At the GGA-PBEsol level, Ca4La3YZn4 (space group Cm, #8) (remark: doubtful: it relaxed to a cell whose proportions differ from the given one's by over 8%) shows a density of states within about 0.4 eV of the Fermi energy of 0.974 states/eV per atom, a Voigt–Reuss–Hill shear modulus of 21.86 GPa, a Young's modulus E in the Hill approximation of 53.80 GPa, a maximum zone-centre phonon frequency ω_max of the modelled cell of 194.9 cm⁻¹, an energy relative to the composition-weighted average of CaLaZn and CaYZn in their I4mm forms of 5.236 meV per atom and a VRH Poisson's ratio of 0.231.